DFT results

Crystal & Space group & Case & Functional & Result \\
\hline
TaWMo5 & I4mm & - & SG4 & density of states within about 0.4 eV of the Fermi level 0.491 states/eV per atom \\
YPt3Ni2 & P6/mmm & neutral nickel vacancy, 36-atom supercell & N12 & density of states within about 0.4 eV of the Fermi level 0.907 states/eV per atom \\
SrCa4Ag2 & P21/m & neutral strontium vacancy, 28-atom supercell & DFT-PBEsol & density of states within about 0.4 eV of the Fermi level 0.854 states/eV per atom \\
Ca2MnPd9 & P4/mmm & neutral palladium vacancy (site 1 of 4), 24-atom supercell & DFT-PBEsol & density of states within about 0.4 eV of the Fermi level 0.805 states/eV per atom; spin polarisation near the Fermi level 5.06 %; net spin moment of the cell 8.761 μB; largest spin moment on one atom 3.839 μB \\
Hf2PdAg3 & P4mm & Au substituting for Pd, 1 in 4 & DFT-r2SCAN & density of states within about 0.4 eV of the Fermi level 0.380 states/eV per atom \\
AgAl5 & P3m1 & substitutional copper on the silver site (site 2 of 2), sublattice concentration 1/8 & DFT-r2SCAN & density of states within about 0.4 eV of the Fermi level 0.345 states/eV per atom \\
SnGe14C & P3m1 & neutral Sn vacancy, 64-atom cell & GFN1-xTB (tight binding) & density of states within about 0.4 eV of the Fermi level 0.298 states/eV per atom \\
luzonite Cu3AsS4 & - & substitutional gallium on the arsenic site, sublattice concentration 1/5 & DFT-r2SCAN & density of states within about 0.4 eV of the Fermi level 0.356 states/eV per atom \\
Ca2Rh3Ni & R-3m & neutral interstitial hydrogen atom, 24-atom supercell & HSE12 & density of states within about 0.4 eV of the Fermi level 0.443 states/eV per atom \\
Pd6AgSb & P4/mmm & neutral O interstitial, 32-atom cell & r²SCAN+rVV10 & density of states within about 0.4 eV of the Fermi level 0.677 states/eV per atom \\
Mo5Ge3 & C2/c & - & DFT-r2SCAN & density of states within about 0.4 eV of the Fermi level 0.649 states/eV per atom \\
Ti2CoCu3Al2 & Pm & substitutional mercury on the aluminum site (5-fold site), sublattice concentration 1/8 & r²SCAN+rVV10+SOC & density of states within about 0.4 eV of the Fermi level 0.642 states/eV per atom \\
4Hc-tantalum(IV) selenide & P63mc & - & rVV10 & density of states within about 0.4 eV of the Fermi level 0.689 states/eV per atom \\
Ti2PBi & P63/mmc & neutral bismuth antisite on the phosphorus site, 32-atom supercell & DFT (LDA) & density of states within about 0.4 eV of the Fermi level 0.558 states/eV per atom \\
SnGe5 & C2221 & substitutional nitrogen on the germanium site (site 2 of 4), sublattice concentration 1/20 & DFT (LDA) & density of states within about 0.4 eV of the Fermi level 0.124 states/eV per atom \\
Rh2Zn4GeSi & P-6m2 & substitutional gold on the rhodium site (next to 3 Ge and 8 Zn), sublattice concentration 1/8 & DFT-PBEsol & density of states within about 0.4 eV of the Fermi level 0.189 states/eV per atom \\
Y4SiPTe2 & P2/m & neutral Te-on-Si antisite, 32-atom cell & DFT-PBEsol & density of states within about 0.4 eV of the Fermi level 0.320 states/eV per atom \\
Ti2Ta2C3 & P-1 & - & DFT-HSE06 & density of states within about 0.4 eV of the Fermi level 0.258 states/eV per atom \\
TaNbAsP & P1 & neutral phosphorus vacancy (site 1 of 2), 24-atom supercell & DFT-PBEsol & density of states within about 0.4 eV of the Fermi level 0.399 states/eV per atom \\
Hf6NO & R-3 & substitutional phosphorus on the nitrogen site, sublattice concentration 1/4 & rev-vdW-DF2 & density of states within about 0.4 eV of the Fermi level 0.474 states/eV per atom \\
Ti2Ir6B & Fm-3m & neutral Ir vacancy, 36-atom cell & HISS & density of states within about 0.4 eV of the Fermi level 0.234 states/eV per atom \\
Mg4Pd2Sn5 & P2/m & - & MS2 & density of states within about 0.4 eV of the Fermi level 0.387 states/eV per atom \\
Y4Ir7Ge6 & Im-3m & neutral Ge vacancy, 34-atom cell & DFT-PBEsol & density of states within about 0.4 eV of the Fermi level 0.475 states/eV per atom \\
Nb3VRu4 & P4/mmm & neutral V vacancy, 32-atom cell & TM & density of states within about 0.4 eV of the Fermi level 0.896 states/eV per atom \\